Computed values

HfTi2SiO8 (Pmmm) by SevenNet-0 (machine-learned potential) -> volume per atom 10.6 A^3/atom
MgCdHF3 (Cmcm), in the MgZnHF3 lattice by HSE03 -> calculated direct gap Eg,dir 7.020 eV
NaTl-type LiCd by WC -> DOS near EF (about ±0.2 eV) 0.338 states/eV per atom, ⟨vF⟩ 10.09 10⁵ m/s
Mg2GeO4 (P-3m1), ε_[11-20] = +1.6%, uniaxial by DFT (PBE) -> effective mass of electrons 0.37 m_0
Ba2RuNbO6 (P4/mmm) by DFT-LDA (remark: doubtful) -> spin polarisation in the vicinity of the Fermi level -16.40 %
Ca2ZrTiO6 (P4/mmm) by DFT (PBEsol) -> directionally averaged hole effective mass (harmonic mean) 1.480 m_0
Au3TaS2Te2 (Cmm2), ε_biax = -2.4% in the (010) plane by HSE06@PBE -> calculated VBM–CBM gap 1.39 eV
KMo2O4 (Fd-3m) by DFT (PBEsol) (remark: not the ground state) -> ρ_calc 5.038 g/cm3, average nearest-neighbor distance ⟨dNN⟩ 2.130 Å, a 9.197 Å, mean bond length between the K site and its 4 nearest neighbours 2.417 Å
VPtSSe3 (P3m1), +4.5% shear strain between [1-100] and [0001] by DFT (PBEsol) -> total magnetic moment per atom 0.21 μB per atom
In2Al3P2As3 (Imm2) by DFT (PBEsol) -> volume per atom 23.8 A^3/atom
Nb2W5 (C2/m) by DFT (PBEsol) -> calculated VBM–CBM gap 0.00 eV
Ti2SiGe (C2/m), +2% biaxial strain in the (001) plane, other dimensions held by r2SCAN meta-GGA (remark: doubtful) -> ⟨vF⟩ 3.748 10⁵ m/s